Simulation summary

## amorphous-phase InGaZnO₄, In atom (bonded to 5 O at 2.05 to 2.19 Å), quenched structure 3, no defects
r2SCAN meta-GGA results
remark: such values missed their lab check, which had only other elements; a learned potential made the glass; the sign means little, as η is near 1
quadrupole coupling C_Q of ¹¹⁵In: 115 MHz
field-gradient asymmetry η: 0.93

## amorphous phase of In-Ga-Zn-O with 2:1:2 cation stoichiometry, In atom (with a share of the trapped electrons; neighbours O at 2.11, 2.12, 2.14 and 2.31 Å; nearest metal Ga at 2.75 Å; 1.92 Å from the defect) at an O vacancy (charge 0; the missing O was bonded to 3 In and 1 Ga; nearest metals Ga at 1.6 Å, In at 1.9 Å, In at 2.4 Å, In at 2.4 Å and Ga at 3.5 Å)
HSE06 on r2SCAN geometries results
remark: such values missed their lab check, which had only other elements; a learned potential made the glass
quadrupole coupling C_Q of ¹¹⁵In: -161 MHz
field-gradient asymmetry η: 0.73

## amorphous In2O3, In atom (bonded to 5 O; to 6 O without the defect; 2.48 Å from the defect) at an O vacancy (charge 0; the missing O was bonded to 4 In; nearest metals In at 1.6 Å, In at 1.8 Å, In at 2.4 Å, In at 2.5 Å and In at 3.7 Å)
HSE06 on r2SCAN geometries results
remark: such values missed their lab check, which had only other elements; a learned potential made the glass
quadrupole coupling C_Q of ¹¹⁵In: -292 MHz

## amorphous In-Ga-Zn oxide (In:Ga:Zn = 2:1:1), In atom (bonded to 5 O at 2.07 to 2.20 Å), defect-free, quenched sample 5
r2SCAN meta-GGA results
remark: such values missed their lab check, which had only other elements; a learned potential made the glass
quadrupole coupling C_Q of ¹¹⁵In: 170 MHz
field-gradient asymmetry η: 0.87

## amorphous In-Ga-Zn oxide (In:Ga:Zn = 2:2:1), In atom (bonded to 5 O at 2.07 to 2.31 Å), defect-free, quenched sample 5
r2SCAN meta-GGA results
remark: such values missed their lab check, which had only other elements; a learned potential made the glass
quadrupole coupling C_Q of ¹¹⁵In: 88 MHz
field-gradient asymmetry η: 0.54

## amorphous phase of In-Ga-Zn-O with 10:1:1 cation stoichiometry, In atom (bonded to 5 O; to 6 O without the defect; 2.29 Å from the defect) at an O vacancy (charge 0; the missing O was bonded to 4 In; nearest metals In at 1.9 Å, In at 2.1 Å, In at 2.3 Å, In at 2.3 Å and In at 3.4 Å)
r2SCAN meta-GGA results
remark: such values missed their lab check, which had only other elements; a learned potential made the glass
quadrupole coupling C_Q of ¹¹⁵In: 157 MHz
field-gradient asymmetry η: 0.37

## amorphous phase of In-Ga-Zn-O with 3:1:2 cation stoichiometry, In atom (bonded to 6 O at 2.10 to 2.43 Å), quenched structure 3, no defects
LAK on r2SCAN geometries results
remark: such values missed their lab check, which had only other elements; a learned potential made the glass; the sign means little, as η is near 1
quadrupole coupling C_Q of ¹¹⁵In: 206 MHz